Calculated properties

| formula | space group | functional | remark | energy of mixing from CdCr2S4 and CdAl2S4 in the Fd-3m structure [meV/atom] |
|---|---|---|---|---|
| CdAlCrS4 | Imma | WC | doubtful: it includes the strain energy of another functional's geometry | -2.273 |